ωB97X-D3(BJ) predicts that gaseous CF3CH2 (name: 2,2,2-trifluoroethyl radical) has a C–C distance of 1.481 Å, a C–H bond length of 1.080 Å and a C–F bond length of 1.346 Å.